DFT results

Within DFT-r2SCAN, heavily vanadium-doped β-Ga2O3 (C2/m) with dopants occupying 4.17% of the gallium sites (1.6×10²¹ atoms/cm³) (periodic array of neutral dopants, site beside 6 O, at the undoped r2SCAN lattice, site symmetry m, no spin-orbit coupling) (remark: not checked against measurements) is found to have a calculated mean energy of the lowest majority-spin impurity band in the gap above the valence band edge of 2.03 eV, a calculated lower edge of the lowest majority-spin in-gap impurity band relative to the VBM of 2.01 eV, a calculated maximum energy of the lowest majority-spin defect band in the gap above the valence band edge of 2.05 eV, an occupancy of the lowest majority-spin impurity band in the band gap of 100 %, a V character of the lowest majority spin in-gap impurity band of 87 % and a share on V's neighbours of the lowest majority-spin impurity band in the gap of 7 %.
rutile GeO2 (P42/mnm) with Mo on 4.17% of the Ge sites (1.5×10²¹ cm⁻³) (periodic array of neutral dopants, at the undoped r2SCAN lattice, no spin-orbit coupling) was studied in TASK on r2SCAN geometries (remark: not checked against measurements), where its calculated mean energy of the lowest majority-spin impurity band in the gap above the valence band edge equals 1.23 eV, its calculated lower edge of the lowest majority-spin in-gap impurity band relative to the VBM equals 1.22 eV, its calculated maximum energy of the lowest majority-spin defect band in the gap above the valence band edge equals 1.23 eV, its occupancy of the lowest majority-spin impurity band in the band gap equals 100 %, its Mo character of the lowest majority spin in-gap impurity band equals 80 % and its share on Mo's neighbours of the lowest majority-spin impurity band in the gap equals 7 %.
AlN:Te (P63mc, [Te] = 1.3×10²¹ cm⁻³, 2.78% of N sites) (periodic array of neutral dopants, at the undoped r2SCAN lattice, site symmetry m, no spin-orbit coupling) was studied in TASK on r2SCAN geometries (remark: not checked against measurements; the valence band edge is ill-defined), where its calculated mean energy of the lowest majority-spin impurity band in the gap above the valence band edge equals 0.59 eV, its calculated lower edge of the lowest majority-spin in-gap impurity band relative to the VBM equals 0.20 eV, its calculated maximum energy of the lowest majority-spin defect band in the gap above the valence band edge equals 1.04 eV, its occupancy of the lowest majority-spin impurity band in the band gap equals 100 %, its Te character of the lowest majority spin in-gap impurity band equals 41 % and its share on Te's neighbours of the lowest majority-spin impurity band in the gap equals 7 %.
Within LAK on r2SCAN geometries, InAlP2 (P-4m2) containing 1.4×10²¹ C atoms/cm³ in place of 12.5% of the In atoms (ordered alloy, periodic array of neutral dopants, at the undoped r2SCAN lattice, site symmetry m, no spin-orbit coupling) (remark: not checked against measurements; another form is close in energy, and other methods may prefer it) is found to have a calculated mean energy of the lowest majority-spin impurity band in the gap above the valence band edge of 0.43 eV, a calculated lower edge of the lowest majority-spin in-gap impurity band relative to the VBM of 0.27 eV, a calculated maximum energy of the lowest majority-spin defect band in the gap above the valence band edge of 0.56 eV, an occupancy of the lowest majority-spin impurity band in the band gap of 100 %, a C character of the lowest majority spin in-gap impurity band of 30 % and a share on C's neighbours of the lowest majority-spin impurity band in the gap of 35 %.